Computed values

| formula | case | method | remark | result |
|---|---|---|---|---|
| gaseous BH3(OMe2) | name: (dimethyl ether)trihydridoboron | PBE0-D3(BJ)//ωB97X-D3(BJ) | not checked against measurements; the ion is at best metastable; a dipole-bound anion wouldn't show in this basis | adiabatic electron affinity (the anion is in loosely held pieces) -0.38 eV |
| MoO₂Cl₂* → MoOCl₂* + O* on Cl-precovered, Si-terminated tetragonal MoSi₂(112) (8.1 Cl/nm²) | surface cell area 1.24 nm² | harmonic transition-state theory on rev-vdW-DF2 | this method missed its lab check on clean surfaces' barriers; the layer has a lower arrangement that the search missed; the surface itself rearranges; the layer rearranges into a higher form than its reference, and a lower one may exist; may include a further rebuilding of the surface; may be too fast, as any rise to the separated fragments isn't counted | log10 of the reaction probability per collision from the gas (300 °C, if the layer doesn't block it) -0.5 |
| [RuO(HO₂)(O₂)(OH)(H₂O)] (solvent: water) | trigonal bipyramidal, triplet, ligand bound by 2 O, protonated at O; ligand, in any protonation state: peroxide | ωB97M-V/SMD//B3LYP-D4 with no outer waters | a ligand is largely a radical, so the oxidation state is only formal | lowest Wiberg bond order from Ru to the ligand's O 0.49; highest Wiberg bond order from Ru to the ligand's O 0.74; Wiberg bond order from Ru to oxo 1.64; Wiberg bond order from Ru to hydroxide 0.74; Wiberg bond order from Ru to water 0.25 |
| SF6 adsorbed on 4H-SiC(0001), with one OH on each top Si atom | coverage 1.02 per nm², intact | ωB97M-V//r2SCAN+rVV10 | not checked against measurements; an idealized termination | adsorption energy (negative if bound) -0.23 eV |
| P at the Mo(110)/β-Si₃N₄(0001) coincidence interface | area per solute 1.05 nm², supercell with 15:2 surface cells, rotation angle 19.5°, in-plane strains in Si₃N₄ of 3.6% and 1.5% | DFT-PBEsol | not checked against measurements; an idealized interface, with no sites tried inside the Si3N4 | segregation energy from a substitutional site in bulk Mo (negative if bound) (most stable site) -1.38 eV |
| the aqueous cleavage of the Sn-O bond of Sn(OH)3-OSn(OH)3 (a cluster model of SnO2) by F⁻ | 1 further explicit water, etchant at 1 mol/L, a path on which the metal first binds the new group | ωB97M-V/C-PCM//B3LYP-D4 | this method missed its lab check; in ωB97M-V/SMD it lies below a neighboring minimum, so is no barrier from that side; includes the metal's uptake of water; the metal may hold too few waters; with so few waters the separated reactants lie too high, so the etchant seems too reactive; forms with a further bridge, which can be much lower, were left out | Gibbs energy of the first transition state relative to the separated reactants (Sn-F forms and H transfer, 25 °C) -73.3 kJ/mol |
| transition state for the gas-phase ligand-exchange reaction WCl₆ + AlH(CH₃)₂ → WHCl₅ + Al(CH₃)₂Cl | reaction path with 2S+1 = 1 | ωB97X-D3(BJ) | - | magnitude of the imaginary frequency 141 cm-1; total Hirshfeld charge on the first reactant's atoms 0.25 e |
| (0001) face of bare ruthenium | ordered monolayer of the amine C12H27N (R-NH2 → RNH2*, R = dodecyl), molecules packed at 4.54 per nm², 2 to a cell | rev-vdW-DF2 | - | number of gauche bonds in the tails 0 per cell; mean number of bonds to the surface 1 per molecule; mean bond length from the molecule's N to the surface's Ru 2.23 Å |
| wurtzite gallium mononitride | point defect Ptᵢ | r2SCAN with HSE06 band edges | a lower state may be missing; spin-orbit coupling matters here, and is left out; less sure for a partly filled d or f shell; a charge may not be stable; an unsure finite-size correction; the host's gap may be too narrow | transition level above valence band (+4/+2) 0.06 eV; transition level below conduction band (+4/+2) 3.15 eV |
| bare copper(111) | RuO4 adsorbed on a full inhibitor layer of diethyl sulfide (bound by Et2S → C4H9S* + ½ H2; 2.7 per nm²), less one molecule per cell,, 1.48 nm² supercell | r2SCAN+rVV10 | - | shortest distance from the molecule's O to the surface's Cu 1.98 Å; height of the precursor's Ru above the undisturbed layer's top heavy atom -1.2 Å; net Bader charge of the adsorbed molecule -2.12 e |
| AlI2 adsorbed on Al/Sc-terminated Al3Sc(111) | - | rev-vdW-DF2 | - | shortest bond from adsorbate Al to surface Al 2.59 Å; shortest bond from adsorbate Al to surface Sc 2.99 Å; shortest bond from adsorbate I to surface Sc 3.17 Å; longest Al-I bond length within the adsorbate 2.67 Å |
| a CuInP2S6-type monolayer of CuInP2S6 | at -4% biaxial strain, in a form with the mobile ion in the middle plane, moved towards the other metal, on the polar form's lattice | DFT (LDA) | not checked against measurements | energy relative to the polar form 82.36 meV per 10-atom cell |